Calculated properties

organosilicate glass (SiCOH) with two methyl groups to three Si (modelled as Si27C18O45H54), reaction Si-CH3 + H2 → Si-H + CH4 of one molecule with one Si-CH3 bond, at one 1.84 Å bond picked for a low transition state, with the attacked Si bonded to 3 O and 1 C, and the leaving C to 3 H and 1 Si at angles of 110°, 111° and 112° to the bond, at the transition state
functional: r²SCAN+rVV10
remark: the glass is a bond-switching model; other bonds change too
imag. freq. (rest of host fixed): 1270 1/cm
separation between the Si under attack and the departing C: 2.16 Å
distance between the attacked Si and the attacking H of the molecule: 1.66 Å
distance between the attacking H of the molecule and the transferred H: 1.13 Å
distance between the leaving C and the transferred H: 1.36 Å